DFT results

vdW-DF gives Pt2Pd6AsP (Cm) (remark: doubtful: it includes the strain energy of another functional's geometry) a formation energy of -0.16 eV per atom.